Calculated properties

DFT (PBEsol) gives cubic TiAl₃Co₄ in Im3̄m a bulk modulus K of 197 GPa.